Computed values

- Nb2OF8 (P2/c, #13), H interstitial: r²SCAN+rVV10 with HSE06 band edges zero-phonon line for hole capture in charge state 0 4.20 eV, relaxation energy E_rel (hole capture, initial charge 0) 1.14 eV, mean phonon energy ħω for hole capture at q = 0 79 meV, classical barrier for nonradiative hole capture in charge state 0 2.04 eV, photoluminescence peak energy for radiative recombination of a valence-band hole with the defect in charge state 0 3.06 eV, FWHM at 300 K of the luminescence from hole capture by a centre of charge 0 0.74 eV
- Mg2SiSe4 (Pnma), (100) surface, ending in Mg over 2 Se, from the bulk band edges: HSE electron affinity χ 3.94 eV
- Ca2Ge7O16 (P-4b2, #117), (100) slab, outermost layer O, subsurface O and Ge: r²SCAN offset of occupied surface levels above the VB edge 1.48 eV, mean in-plane tensile surface stress -0.7 N/m
- columbite-type magnesium metavanadate, native vanadium interstitial: r²SCAN with HSE06 band edges (remark: further charges may be stable) number of unpaired electrons in the +5 charge state 0.00, number of unpaired electrons in the +4 charge state 1, number of unpaired electrons in the +2 charge state 3, number of unpaired electrons in the +1 charge state 4, number of unpaired electrons in the 0 charge state 5
- K3Co2F7 (C2, #5), (010) slab, outermost layer K3Co2F7, subsurface K3Co2F7, from the bulk band edges: r²SCAN+U VBM depth below vacuum 5.18 eV
- GdNiIn2 (Cmcm, #63), (010) slab, outermost layer Gd, subsurface 2 In: r²SCAN local magnetic moment of the topmost Gd atoms 7.13 μB
- zincblende gallium phosphide, pair made of substitutional Mg on the Ga site and substitutional O on the P site: HSE acceptor ionization energy (0/-1) 1.68 eV, (0/-1) level's depth below the conduction band minimum 0.56 eV, (-1/-2) level relative to the valence band maximum 1.84 eV, (-1/-2) level's depth below the conduction band minimum 0.39 eV
- alpha-titanium nitride bromide, vacancy on the N sublattice: r²SCAN+rVV10 with HSE06 band edges (remark: further charges may be stable) number of unpaired electrons in the +3 charge state 0.00, number of unpaired electrons in the +2 charge state 1, number of unpaired electrons in the +1 charge state 0.00
- CrNbF6 (I4/mmm, #139), (001) slab, outermost layer F, subsurface CrNbF4: r²SCAN+U surface formation energy 0.11 J/m²
- SrIn4 (I4/mmm, #139), dilute solid solution of aluminum: r²SCAN (remark: it replaces In) dissolution energy at saturation 0.16 eV, relaxation volume ΔV_rel -9.6 Å³ per solute atom
- C10H18N2O8Zn (P21/c, #14), hole trapped by its own lattice distortion: r²SCAN+rVV10 polaron binding energy 0.50 eV, level energy relative to the VBM (E − E_VBM) 1.21 eV, energy cost of the lattice distortion 0.71 eV, hopping activation energy Ea 0.50 eV
- YScIr2 (P4/mmm, #123), (100) slab, outermost layer half a layer of Ir, subsurface YSc: r²SCAN mean in-plane tensile surface stress 0.4 N/m
- Ba2ZnSi2O7 (C2/c, #15), (110) slab, outermost layer O, subsurface O and Si, from the bulk band edges: HSE VBM depth below vacuum 7.58 eV
- Ca2AuGa7 (P4mm, #99), (001) slab, outermost layer Ga, subsurface 2 Ga, Ga, Ca and Au: r²SCAN vacuum work function 4.61 eV
- hafnium pyroarsenate (P21/c, #14), substitutional Si on the As site, Wyckoff 4e, x = 0.28, y = 0.69, z = 0.57: r²SCAN with HSE06 band edges (remark: further charges may be stable) acceptor ionization energy (0/-1) 2.01 eV, (0/-1) level's depth below the conduction band minimum 4.24 eV
- vanadyl arsenate (Pnma, #62), (101) slab, outermost layer O, subsurface V, from the bulk band edges: HSE electron affinity χ 5.80 eV
- CuWO3F2 (P21/m), (10-1) surface, ending in 2 F over W: r²SCAN local magnetic moment of the topmost Cu atoms 0.71 μB
- Lu2Ru1.75Sn0.25O7 (Fd-3m), random alloy: r²SCAN average Ru–O bond length 1.99 Å, average Sn–O bond length 2.04 Å
- erbium pyrogermanate (Er2Ge2O7), Er-on-Ge antisite defect: r²SCAN with HSE06 band edges (remark: further charges may be stable) FWHM at 300 K of the luminescence from electron capture by a centre of charge 0 0.75 eV
- Ba3AlO5 (I4/mcm, #140), (001) slab, outermost layer half a layer of Ba2O, subsurface 2 O: r²SCAN vacuum work function 2.63 eV
- hafnium trisulfide (Cmcm, #63), substitutional P on the S site, Wyckoff position 8g (0.2, 0.91, 0.25): r²SCAN+rVV10 with HSE06 band edges (remark: further charges may be stable) FWHM at 300 K of the luminescence from hole capture by a centre of charge -1 0.29 eV
- Cs2UO2(P2O7) (Pmmn, #59), substitutional C on the O site, Wyckoff site 2b, x = 0.25, y = 0.75, z = 0.09, growth conditions minimizing the defect formation energy: r²SCAN with HSE06 band edges (remark: further charges may be stable) formation energy with the Fermi level at midgap 4.60 eV
- CsOH·2H2O (Pca21, #29), (010) slab, outermost layer O, subsurface H, from the bulk band edges: r²SCAN VBM depth below vacuum 5.97 eV
- ScNiCuSi2 (I-4m2, #119), (001) slab, outermost layer Sc, subsurface Si and, on the other side, outermost layer Si, subsurface NiCu: r²SCAN average surface energy 1.96 J/m², mean direction-averaged surface stress (tensile positive) -0.6 N/m
- Cu2ZnSi0.917Ge0.083Te4 (I-42m, #121), random solid solution: r²SCAN+rVV10 average volume per atom 26.2 Å³/atom
- C40 molybdenum disilicide, (10-11) slab, outermost layer half a layer of Si, subsurface Si, from the bulk band edges: HSE electron affinity χ 3.86 eV
- monoclinic HfO2 (P21/c), In on Hf's site next to Mg on Hf's site: HSE defect magnetic moment μ in the q = -1 state 0 μB, defect magnetic moment μ in the q = -3 state 0 μB
- Er2HfS5 (Pnma, #62), substitutional Co on the Hf site: r²SCAN with HSE06 band edges (remark: 4f levels left out) acceptor ionization energy (0/-1) 0.83 eV, (0/-1) level's depth below the conduction band minimum 1.25 eV, (-1/-2) level relative to the valence band maximum 1.52 eV, (-1/-2) level's depth below the conduction band minimum 0.55 eV
- ordered ZnTe0.5Se0.5 (R3m, #160), vacancy on the Se sublattice, under the most favorable growth conditions for the defect: r²SCAN+rVV10 with HSE06 band edges defect formation energy at the valence band maximum (q = +2) 0.92 eV, defect formation energy at the valence band maximum (q = +1) 1.96 eV, defect formation energy at the valence band maximum (q = 0) 2.09 eV
- C10H15CaNO9P2 (P-1, #2), (001) slab, outermost layer H, subsurface O, from the bulk band edges: HSE electron affinity χ 2.84 eV
- HfTaSn (I4/mmm, #139), (101) slab, outermost layer half a layer of Sn, subsurface Ta and, on the other side, outermost layer half a layer of Sn, subsurface Hf: r²SCAN average surface energy 2.20 J/m², mean direction-averaged surface stress (tensile positive) 2.1 N/m
- monoclinic Ba2BiTaO6, substitutional N on the O site, 8j site at (0.03, 0.27, 0.31), most favorable growth conditions for the defect: r²SCAN with HSE06 band edges (remark: The perfect crystal gains by a distortion that a defect or a carrier set off in another calculation, so it is probably unstable at 0 K, and these numbers are for the undistorted form) formation energy with the Fermi level at midgap 2.41 eV